Computed values

| crystal | space group | case | method | remark | result |
|---|---|---|---|---|---|
| Fe3Se4 | C2/m | uniaxial strain ∥ [100]: -3% | PET-OMat-S (machine-learned potential) | - | strain energy Es 3.598 meV per atom; uniaxial stress (tension positive) -2.192 GPa |
| HfZrI4Cl2 | C2 | (001) plane strained biaxially by -1% | optB88-vdW | - | strain energy Es 0.815 meV per atom; mean in-plane stress σ∥ (positive = tensile) -0.434 GPa |
| MgV5O12 | C2 | uniaxial strain ∥ [100]: +1% | MACE-MPA-0 (machine-learned potential) | - | strain energy Es 0.215 meV per atom; uniaxial stress (tension positive) 0.493 GPa |
| Rh2NiAl4 | R-3m | (0001) plane strained biaxially by -3% | SevenNet-l3i5 (machine-learned potential) | - | strain energy Es 17.46 meV per atom; mean in-plane stress σ∥ (positive = tensile) -6.506 GPa |
| AuCl3 | P21/c | (001) plane strained biaxially by +1% | MACE-MPA-0+D3(BJ) (machine-learned potential) | - | strain energy Es 0.286 meV per atom; mean in-plane stress σ∥ (positive = tensile) 0.160 GPa |
| Co3RuNi4Si4 | P-1 | (100) plane strained biaxially by -1% | MACE-MPA-0 (machine-learned potential) | - | strain energy Es 2.194 meV per atom; mean in-plane stress σ∥ (positive = tensile) -3.134 GPa |
| Cd2Sn2PSb3 | C2 | (001)-plane biaxial strain: +2.4%, cell clamped out of plane | MACE-MPA-0+D3(BJ) (machine-learned potential) | - | strain energy Es 10.35 meV per atom; mean in-plane stress σ∥ (positive = tensile) 2.070 GPa |
| ZnO | R3m | (10-10) plane strained biaxially by -2% | CHGNet 0.3.0 (machine-learned potential) | - | strain energy Es 4.475 meV per atom; mean in-plane stress σ∥ (positive = tensile) -2.884 GPa |
| PtCuPTe2 | Cmc21 | (100) plane strained biaxially by -2% | PET-OMat-S (machine-learned potential) | - | strain energy Es 7.667 meV per atom; mean in-plane stress σ∥ (positive = tensile) -2.865 GPa |
| Y2Ru2O7 pyrochlore | - | (001) plane strained biaxially by -1% | PBEsol | doubtful | strain energy Es 2.656 meV per atom; mean in-plane stress σ∥ (positive = tensile) -3.437 GPa |
| Ir7Sn | Fm-3m | uniaxial strain ∥ [110]: +0.8% | GFN1-xTB (tight binding) | - | strain energy Es 1.092 meV per atom; uniaxial stress (tension positive) 2.581 GPa |
| ordered Zr0.75Ti0.25O2 | I-42m | (001) plane strained biaxially by +1.6% | PBEsol | doubtful: two programs disagree under PBEsol | strain energy Es 8.158 meV per atom |
| epsilon-TeI4 | - | (001) plane strained biaxially by -2.4% | HSE06+D3 | - | strain energy Es 2.047 meV per atom; mean in-plane stress σ∥ (positive = tensile) -0.312 GPa |
| α-Si3N4 | P31c | +5.4% shear strain between [0001] and [11-20] | GFN1-xTB (tight binding) | - | strain energy Es 8.538 meV per atom; shear component of the stress tensor 4.434 GPa |
| Zn3CdHgSeTe4 | Pm | uniaxial strain ∥ [010]: +3% | SevenNet-l3i5 (machine-learned potential) | - | strain energy Es 3.455 meV per atom; uniaxial stress (tension positive) 1.194 GPa |
| Mo2Co3Si4 | Imm2 | (001) plane strained biaxially by +3.6% | r2SCAN | doubtful | strain energy Es 35.78 meV per atom |
| MgSc2S4 | Fd-3m | uniaxial strain ∥ [001]: +3% | PBEsol | - | strain energy Es 2.643 meV per atom; uniaxial stress (tension positive) 1.475 GPa |
| LiAgC2 | P-6m2 | (0001) plane strained biaxially by -3% | MACE-MPA-0 (machine-learned potential) | - | strain energy Es 11.33 meV per atom; mean in-plane stress σ∥ (positive = tensile) -3.338 GPa |
| HfNiGa | P-62m | uniaxial strain ∥ [0001]: +2% | MACE-MPA-0 (machine-learned potential) | - | strain energy Es 1.167 meV per atom; uniaxial stress (tension positive) 1.163 GPa |
| W2Mo2S5Te3 | P3m1 | uniaxial strain ∥ [11-20]: -0.8% | PET-OMat-S+D3(BJ) (machine-learned potential) | - | strain energy Es 0.674 meV per atom; uniaxial stress (tension positive) -1.407 GPa |
| In3Ga3NP4As | P1 | (010) plane strained biaxially by -0.75% | r2SCAN | - | strain energy Es 1.193 meV per atom; mean in-plane stress σ∥ (positive = tensile) -1.200 GPa |
| MgMnMo2O8 | P2 | (010) plane strained biaxially by +1% | SevenNet-l3i5 (machine-learned potential) | - | strain energy Es 1.497 meV per atom; mean in-plane stress σ∥ (positive = tensile) 2.045 GPa |
| Ta2SnO6 | C2/c | (010) plane strained biaxially by -4.5% | PET-OMAD-S (machine-learned potential) | - | strain energy Es 30.74 meV per atom; mean in-plane stress σ∥ (positive = tensile) -8.797 GPa |
| VNi6Si | P4/mmm | +0.8% uniaxial strain along [100] | MACE-MPA-0 (machine-learned potential) | - | strain energy Es 0.478 meV per atom; uniaxial stress (tension positive) 1.741 GPa |